Simulation summary

Calculations on a Si atom (bonded to 3 O at 1.64 to 1.65 Å and 1 Si at 2.42 Å; 1.5 Å from the defect's centre; 1.3 Å into the amorphous SiO2 from the interface) at an O vacancy (charge 0; 2.6 Å into the amorphous SiO2 from the interface) in a stack of SiO2 on Si(001) under 1.5% biaxial tension with PBEsol ΔSCF on HSE06 geometries (remark: atoms' shifts narrowly missed their lab check; one small model of the interface; the frozen core made Si's shifts 12% too large in test molecules; includes this model's interface dipole) yield a silicon 2p core-electron binding energy relative to its average inside the Si with the defect absent of 2.86 eV, an initial-state term of the Si 2p XPS chemical shift, measured from the mean peak position within the Si layer of the defect-free model of 1.43 eV and a final-state relaxation part of the Si 2p chemical shift vs. the average line inside defect-free silicon of 1.43 eV.